{"compound": "Pca2₁ HfO2 with Y on 6.25% and W on 3.12% of the cation sites", "system": "zero pressure, one Hf29Y2WO64 SQS", "method": "r²SCAN+rVV10", "orientationally averaged static dielectric constant, clamped cell": 21.8, "long-axis (a) static dielectric constant, strain-clamped": 19.3, "ε22^S (static)": 23.9, "static dielectric constant along the polar c axis at fixed strain": 22.2}